Calculated properties

La5Cu6 [Cmmm, #65], (0 1 0) face
functional: RPBE
E_ad of H using RPBE: -0.46 eV
E_ad of S using RPBE: -2.87 eV
RPBE adsorption energy of H relative to that of S: 2.41 eV

AgCuCdSiTe4 [I-4]
functional: HSE06+D3
V/N: 28.3 Å3/atom

NiRuGa2 [P4/mmm], (111) surface
functional: RPBE
remark: on (111), nearest to Ru
RPBE energy barrier for dissociative chemisorption of H2S(g): 0.00 eV

LiCuTa2O6 [R3]
functional: r²SCAN
bulk modulus: 173 GPa

K2HgO2 [I4/mmm, #139]
functional: r²SCAN
shear modulus: 16 GPa
Young's modulus: 41 GPa

Ca4Ta2O9 [P-3c1, #165]
functional: r²SCAN
particle elongation (Gibbs–Wulff construction): 1
particle flatness (Wulff model): 1.3
average surface energy of the equilibrium crystal shape: 1.08 J/m^2
energy of formation of a 5 nm nanocrystal: -3.216 eV per atom
ECS sphericity: 0.91

Suzuki-type Li6MgCl8
functional: HSE
calculated minimum direct energy gap: 7.58 eV

MnCo2Ga4 [Immm, #71]
functional: r²SCAN
V/N: 13.8 Å3/atom

CaHf27Zr26N54 [P-1, #2]
functional: r²SCAN
magnetic moment per atom: 0.00 μB per atom

Hf3C2N [P-3m1, #164], F_{i} center
functional: r²SCAN
interstitial fluorine binding energy: 0.34 eV
relaxation volume Ω_rel of an interstitial fluorine atom: 11.8 Å^3
change in total magnetic moment of the cell on adding one F atom: 0.00 μB

Sr2RhO4 [I41/acd]
functional: r²SCAN
ΔH_f: -2.23 eV per atom

Fe14CoGa [Cmmm, #65], (0 0 1) face
functional: r²SCAN
E_surf: 2.33 J/m^2

ZrTi2N [Cmmm, #65]
functional: r²SCAN
mass density: 5.51 g cm⁻³
formation energy with respect to competing phases: -13 meV/atom
E_coh: 6.07 eV per atom
density of states at the Fermi level: 0.37 per eV per atom

ordered Mg0.5Hg0.5Se [P-4m2, #115]
functional: r²SCAN+rVV10
ΔH_f: -0.83 eV per atom

Y4AsTe3 [Cmmm]
functional: r²SCAN
mass density: 5.96 g cm⁻³
formation energy with respect to competing phases: 18 meV/atom
E_coh: 4.91 eV per atom
density of states at the Fermi level: 0.42 per eV per atom

Ge5Si11 [P1], interstitial Co
functional: r²SCAN
interstitial cobalt binding energy: -1.55 eV
relaxation volume Ω_rel of an interstitial cobalt atom: 0.3 Å^3
change in total magnetic moment of the cell on adding one Co atom: 1 μB

Al15Ge16O45(BO3) [P3, #143]
functional: HSE
calculated VBM–CBM gap: 4.93 eV

Sr2Sb2O5 [P21/m, #11]
functional: HSE
V/N: 18.6 Å3/atom

AlSb15Br48 [Cm, #8], (2 2 -1) face
functional: r²SCAN+rVV10
E_surf: 0.16 J/m^2

Ba15Cu32GeO32 [I-4m2, #119], (1 0 3) face
functional: r²SCAN
E_surf: 0.65 J/m^2

Ir2Ge5 [C2/c, #15]
functional: r²SCAN
V/N: 16.9 Å3/atom

GaPSe2S2 [P222, #16]
functional: r²SCAN+rVV10
V/N: 26.8 Å3/atom

Ba5Si2N6 [P212121, #19]
functional: r²SCAN
shear modulus: 26 GPa
Young's modulus: 69 GPa

Freon 116 [C2/m, #12]
functional: HSE
calculated VBM–CBM gap: 11.16 eV

Zr6RuSb2 [P-62m]
functional: r²SCAN
bulk modulus: 122 GPa

AcAlO3 [Pm-3m, #221], (2 1 1) face
functional: r²SCAN+rVV10
remark: about 1.2 eV less on a face of like energy
electron affinity at the semilocal level: 1.75 eV
ionisation potential from a semi-local functional: 6.43 eV

A-site-ordered perovskite SrCu3Sn4O12
functional: r²SCAN+U
calculated VBM–CBM gap: 2.14 eV

Sc3Si6N11 [P4bm, #100], (1 1 0) face, atoms: as cut
functional: band alignment in G0W0 (on r²SCAN's bands)
G₀W₀ ionisation potential (IP): 5.41 eV
E_vac − E_CBM (G_0W_0): 1.16 eV

CeCu4Si3 [P4/mmm, #123]
functional: r²SCAN
ΔH_f: -0.37 eV per atom

scandium chromite [Pnma, #62]
functional: r²SCAN+U+rVV10
mass density: 4.87 g cm⁻³
formation energy with respect to competing phases: 13 meV/atom

TlSrO2 [Cmmm, #65], (0 1 0) face
functional: r²SCAN
E_surf: 0.56 J/m^2

Cs16LiCu15Se16 [C2/m, #12]
functional: HSEsol
ΔH_f: -0.84 eV per atom